Computed values

| Formula | Space group | Theory | Result |
|---|---|---|---|
| LuYAl₂O₆ | Pmn2₁ | DFT (r2SCAN) | volume 10 Å³ per atom |
| KAsF6 | R-3 | DFT (r2SCAN) | clamped-ion permittivity ε_∞ computed with the r2SCAN functional 1.97 |